alpha-beryllium oxide, Li_Be-Li_Be associate, most stable geometry for each charge state / DD-r2SCAN (remark: its two charges lie on unlike sites or axes; not checked against measurements) / (0/−) acceptor level above the valence band: 1.74 eV / pressure coefficient of ε(0/-1) − E_V: -7 meV/GPa / pressure coefficient of the depth of the (0/-1) charge transition level below the conduction band edge: 58 meV/GPa
InN(000-1) with adsorbed H, reaction Ga(CH3)3(g) + H* → Ga(CH3)2* + CH4(g) (exchange with a surface group; the molecule's C atom bonds to the surface group's H atom, and the rest of the molecule stays on the surface) at a surface N atom, three out of four top-layer atoms carry H, 1.30 nm² simulation cell / r2SCAN+rVV10 (remark: not checked against measurements) / ΔE_ads before reaction (negative if bound): -1.87 eV / energy of the separated products relative to the separated reactants: -0.81 eV / reaction energy excluding product desorption (separated reactants to adsorbed products): -1.01 eV / product desorption energy: 0.21 eV
aqueous cleavage of the Ge-Si bond of Ge(OH)2-Si on an edge of a ten-atom cage cut from silicon and capped with H, as on a (100) face, with Si elsewhere (a cluster model of SiGe) by HF2⁻, 3 additional explicit water molecules, 1 M etchant, associative mechanism / LC-ωPBE-D3(BJ)/SMD//B3LYP-D4 (remark: this method missed its lab check) / ΔG of the product complex vs. separated reactants (25 °C): 17.6 kJ/mol
alpha-Al2O3 (space group R-3c), Cl on O's site next to Si on Al's site, charge +1, spin 1/2, about C1 symmetry, nucleus: Al with 5 O at 1.78 to 2.01 Å and 1 Cl at 2.12 Å, 4.1 Å from the atom with the most spin / HSE06 (remark: this charge is never the stable one) / ²⁷Al C_Q: -5.49 MHz / nuclear quadrupole coupling asymmetry η: 0.67 / spin density integrated over the atom's Voronoi cell: 0.010 electrons / s-projected spin magnetization within the atom's PAW sphere: 0.002 electrons / site-projected net spin of p character (PAW sphere): 0.002 electrons / N_d↑ − N_d↓ in the atom's PAW sphere: 0.002 electrons
gaseous SiCl3(OMe), name: trichloro(methoxy)silane / G0W0@ωB97X-D3(BJ)//ωB97X-D3(BJ) / binding energy of occupied level 7, counted from the highest, with levels of like energy grouped: 13.3 eV / binding energy of occupied level 8, counted from the highest, with levels of like energy grouped: 14.8 eV / binding energy of occupied level 9, counted from the highest, with levels of like energy grouped: 16.4 eV / binding energy of occupied level 10, counted from the highest, with levels of like energy grouped: 16.5 eV / binding energy of occupied level 11, counted from the highest, with levels of like energy grouped: 16.6 eV / binding energy of occupied level 12, counted from the highest, with levels of like energy grouped: 18.5 eV
wurtzite aluminum nitride, Li_Al-Ge_Al associate, charge +1, spin 1, about C1 symmetry, nucleus: Ge with 4 N at 1.82 to 1.89 Å, part of the defect, 5.01 Å from the atom with the most spin / HSE06 (remark: the ground state is unsure; the isotropic part lacks core polarization) / a_iso(⁷³Ge): 0.35 MHz / anisotropic ⁷³Ge hyperfine coupling constant b (A∥ = a + 2b): -0.04 MHz
single W adatom on Mo(110) with Cu in a quarter of its top layer / PBEsol (remark: the same calculation in r2SCAN+rVV10 missed its lab check on metal adatoms; the added element's arrangement is assumed) / adatom adsorption energy E_ads (gas-phase atom as zero, negative if bound): -7.229 eV
Ni54Al36N10 with an amorphous structure, melt-quench structure, spins initialised parallel / PBEsol (remark: a learned potential made the glass) / mass per unit volume: 6.17 g/cm³
amorphous HfO2 surface with F at an areal density of 6.7 atoms/nm², surface Hf atom (bonded to 3 O and 4 F, and to N of the adsorbate; 2.7 Å below the adsorbate-free surface's top heavy atom) beside intact adsorbed N2, adsorbate coverage of 0.84 per nm² / r2SCAN ΔSCF on r2SCAN+rVV10 geometries (remark: its lab check passed, but had no case like this; one small patch, and a learned potential made the glass; the surface is metastable, as it has a lower form; its calibration, in a metal, may not carry over; less sure for a transition metal in a compound) / E_B(Hf 4f7/2) (adsorbate-free surface E_vac = 0, calibrated to one experimental line): 22.82 eV
interstitial hydrogen near the interface between SiO2 and Si(001), in a-SiO2, 0.4 Å from interface 1, bonded to 1 O when q = +1 and to 1 Si when q = -1, E_F − E_VBM(Si) = 0, H2 molecular reference / r2SCAN (remark: one site in one model; its rebonding leaves an atom further out short of a bond; not checked against measurements) / E_form(q = 0): 1.41 eV
CH3CCH adsorbed on the (100) facet of NiAl with Al as the terminating layer / rev-vdW-DF2 / ΔE_ZPE,ads: 0.03 eV / net Bader charge of the adsorbate: -2.32 e / adsorption-induced work function change at a coverage of one adsorbate per 1.0 nm²: -0.03 eV / wavenumber of the stiffest harmonic adsorbate mode: 2967 1/cm
aqueous cleavage of the Si-Si bond of SiF3-SiH2CH3 (a cluster model of carbon-doped silicon) by HF, 3 additional explicit water molecules, 1 M etchant, associative mechanism / LC-ωPBE-D3(BJ)/SMD//B3LYP-D4 (remark: this method missed its lab check; the change with temperature is unreliable) / log10 of the Eyring rate constant per bond (s⁻¹) at 80 °C and 1 M etchant: -7.7
amorphous Ta2O5 with 4.7 OH groups/nm², N atom (bonded to 2 H and C, and to Ta of the surface) of intact adsorbed aniline, adsorbate coverage of 0.79 per nm² / HSE06 ΔSCF on r2SCAN+rVV10 geometries (remark: its lab check passed, but had no case like this; one small patch, and a learned potential made the glass; the surface is metastable, as it has a lower form) / E_B(N 1s) (adsorbate-free surface E_vac = 0, calibrated to one experimental line): 404.92 eV
alpha-quartz germania (space group P3121, #152), Si_Ge-Hf_Ge associate, charge +1, spin 1/2, about C1 symmetry, nucleus: Ge with 4 O at 1.73 to 1.74 Å, 4.4 Å from the atom with the most spin / r2SCAN on HSE06 geometries (remark: HSE06, which gave the structure, may spread the hole too far) / germanium-73 quadrupole coupling constant (QCC): 9.06 MHz / spin density integrated over the atom's Voronoi cell: -0.002 electrons
Si–H bond cleavage in SiH(OH)2-H by OH⁻ in aqueous solution, 3 additional explicit water molecules, 1 M etchant, associative mechanism / LC-ωPBE-D3(BJ)/SMD//B3LYP-D4 (remark: this method missed its lab check) / ΔG of the product complex vs. separated reactants (25 °C): -93.6 kJ/mol
SiHI2 adsorbed on Si-terminated MnP-type RhSi(011) (axes b < a < c) precovered with 4.4 PF3 per nm², lateral cell area: 1.58 nm² / rev-vdW-DF2 / d_min(I–Rh), adsorbate I to surface Rh: 2.76 Å / minimum Si(ads)-Si(surf) bond distance: 2.42 Å / max. I-Si bond length (adsorbate): 2.57 Å / d_Si–H of the adsorbed species: 1.49 Å
InN (P63mc) with Sn on 2.78% of the In sites (8.9×10²⁰ cm⁻³), periodic array of neutral dopants, at the undoped r2SCAN lattice, no spin-orbit coupling / r2SCAN (remark: the same calculation in HSE06 missed its lab check) / optical bandgap increase with E_F raised rigidly in the undoped host bands to give the same electron count: 1.741 eV / m*_opt (undoped host, rigid bands, same electron concentration): 0.426 m_e / rigid-band unscreened plasma energy of the pristine host at equal electron density: 1.70 eV
reaction Hf(MeCp)2(NH3)* → Hf(MeCp)2(NH2)* + H* on Hf/N-terminated HfN(100) / optB88-vdW//rev-vdW-DF2 (remark: this method puts whole depositions too far uphill) / reaction energy with each species adsorbed separately: -2.16 eV
tungsten (space group Im-3m, #229), freestanding 1.12-nm-thick (110)-oriented thin film, slab of 5 atomic layers, ordered H adlayer (7 atoms/nm²) on the top surface / r2SCAN (remark: not checked against measurements) / energy of adsorption per hydrogen atom from 1/2 H2, negative when bound, neglecting zero-point vibrations: -0.82 eV
copper segregated at the Ir(111)∥TiN(001) coincidence interface, solute coverage 1 atom per 1.02 nm², 16:11 coincidence cell, 4.3° rotation, TiN strained 3.6% and 0.3% / r2SCAN (remark: this method missed its lab check; an idealized interface, with no sites tried inside the TiN; may not be fully relaxed) / ΔW_sep per solute atom (Rice-Wang), solute on the Ir fracture surface, negative for embrittlement: -0.04 eV / change in work of separation per area for cleavage that leaves the solute on iridium: -0.01 J m-2
beta-silicon nitride (space group P63/m, #176), H_i-v_N associate, at the N site with 3 Si neighbors (average distance 1.74 Å), spin moment 0 μB in the 0 charge state and 1 μB in the -1 charge state, with the 0 charge state in a metastable structure / DD-r2SCAN + one-dimensional multiphonon theory with HSE06 coupling (remark: one charge is never the lowest (negative U); one vibration describes it poorly; from an extrapolated curve; depends on where the coupling is taken; such values missed their lab check badly, and real capture can be far faster) / electron trapping cross-section at 300 K, direct multiphonon mechanism, trap charge 0 before capture: 1.5e-17 cm²
polar orthorhombic (Pca21) HfO2 with Al on 12.5% of the cation sites and compensating vacancies on 3.12% of the O sites, (111) thin film, in-plane biaxial strain 0%, one Hf28Al4O62 quasirandom supercell, homogeneous ferroelectric switching along the polar/spacer layer-exchange path / PBEsol (remark: not checked against measurements; a more distorted form of the stress-free polar phase is lower; another path to the same state is lower) / energy barrier to polarisation reversal, ΔE_b: 16.2 meV per formula unit
amorphous Zr2Al2O7 network, one Ar atom / transition-state theory on rev-vdW-DF2 on r2SCAN+rVV10 geometries (remark: not checked against measurements; a learned potential made the glass; uncertain by an order of magnitude or more; a real film may be far more permeable; in some cells a lower path may be missing, or one of the path's saddles is unconfirmed, so the barrier may be too low) / decadic logarithm of the gas permeability coefficient in mol/(m s Pa), low-concentration limit, 25 °C, median of 5 model cells: -109.5 / decadic logarithm of the gas permeability coefficient in mol/(m s Pa), low-concentration limit, 200 °C, median of 5 model cells: -74.4 / decadic logarithm of the gas permeability coefficient in mol/(m s Pa), low-concentration limit, 400 °C, median of 5 model cells: -56.6
amorphous In-Zn oxide (In:Zn = 1:1), O atom (bonded to 2 In and 1 Zn at 1.92 to 2.11 Å), defect-free, quenched sample 5 / r2SCAN with semicore states (remark: such values missed their lab check; a learned potential made the glass) / ¹⁷O NMR quadrupolar coupling parameter C_Q: 3.28 MHz
gas-phase dissociation BMe2(CH2Ph)⁻ (rearranged) → BMe(CH2Ph)⁻ + CH3 / ωB97M-V//ωB97X-D3(BJ) (remark: not checked against measurements; the ion is at best metastable) / dissociation energy D_0: 3.73 eV
SiO2 on Si0.75Ge0.25(110) biaxially strained to the Si lattice constant, O atom (bonded to 2 Si at 1.61 to 1.62 Å with an angle of 153°; 2.5 Å from the defect's centre; 4.9 Å into the amorphous SiO2 from the other interface) at an O vacancy (charge 0; 5.5 Å into the amorphous SiO2 from the interface) in a stack / HSE06 ΔSCF (remark: atoms' shifts narrowly missed their lab check; one small model of the interface) / O 1s core-level shift with respect to the mean binding energy in the interior of a-SiO2 without the defect: -0.10 eV
amorphous In-Zn oxide (In:Zn = 2:1), Zn atom (bonded to 4 O; 3.72 Å from the defect) at interstitial H (charge -1; as a hydroxyl; nearest metals Zn at 2.4 Å, In at 2.8 Å, In at 2.9 Å, In at 3.0 Å and In at 3.1 Å) / r2SCAN (remark: such values missed their lab check; a learned potential made the glass; metals trap two of the electrons, and in HSE06 such forms are almost never as stable as charge +1) / C_Q(⁶⁷Zn): 16.5 MHz / asymmetry parameter of the nuclear quadrupole interaction: 0.68
surface reaction CH3N_ads → CH2N_ads + H_ads on CoSi2(110), Co/Si termination / harmonic transition-state theory on optB88-vdW//rev-vdW-DF2 (remark: the same calculation in rev-vdW-DF2 missed its lab check on barriers) / log10(k_f/s⁻¹) at 200 °C: 0.1 / log10(k_f/s⁻¹) at 300 °C: 2.2 / log10(k_f/s⁻¹) at 400 °C: 3.6 / common logarithm of the rate constant of the back reaction in s⁻¹ per site, at 300 °C and unit coverages: 8.4
perovskite SrZrO3 with 1 Mg for Zr and 2 Nb for Zr in 8 formula units, lowest arrangement found, stress-free, space group P-1, pseudocubic axes a ≤ b ≤ c / PBEsol (remark: not checked against measurements) / unit-cell dimension a: 4.047 Å / unit-cell edge length b: 4.049 Å / c: 4.058 Å / V/f.u.: 66.50 Å3 / mean interoctahedral B–X–B bond angle: 157.5 deg / maximum angular distortion of the unit cell from 90°: 0.3 deg
reaction chd* → cyclo[CH2CHCHCHCHCH]* + H* on Rh(111) precovered with 11.9 H per nm², 1.01 nm² cell, chd: 1,3-cyclohexadiene / harmonic transition-state theory on r2SCAN+rVV10//rev-vdW-DF2 (remark: the same calculation in rev-vdW-DF2 missed its lab check on clean surfaces' barriers; the slab's lower magnetic state isn't used; may be too fast, as any rise to the separated fragments isn't counted) / log10(k_f/s⁻¹) at 200 °C: 8.9 / log10(k_f/s⁻¹) at 300 °C: 9.5 / log10(k_f/s⁻¹) at 400 °C: 10.0
the aqueous cleavage of the Ti-N bond of TiF3-NH2 (a cluster model of the oxidised surface of a nitride of Ti) by water, 3 further explicit waters, in pure water, hydrolysis / ωB97M-V/SMD//B3LYP-D4 (remark: this method missed its lab check; the change with temperature is unreliable; the metal has fewer neighbors than in many solids, so may react far more easily than its film; the metal may hold too few waters; ωB97M-V's barriers on metals are below measured ones) / ΔG‡(80 °C, largest rise from reactants or any earlier minimum): 51.2 kJ/mol / lg(k/s⁻¹) per bond from Eyring theory in pure H2O at 80 °C: 5.3 / ΔG‡(160 °C, largest rise from reactants or any earlier minimum): 52.7 kJ/mol / lg(k/s⁻¹) per bond from Eyring theory in pure H2O at 160 °C: 6.6
low quartz (silica), Na_i-N_O associate, charge -1, spin 1/2, about C1 symmetry, nucleus: Si with 4 O at 1.66 to 1.76 Å, with the most spin / HSE06 (remark: this charge is never the stable one; the isotropic part lacks core polarization) / smallest-magnitude principal value of the ²⁹Si hyperfine tensor: -782 MHz / intermediate-magnitude principal value of the ²⁹Si hyperfine tensor: -790 MHz / largest-magnitude principal value of the ²⁹Si hyperfine tensor: -899 MHz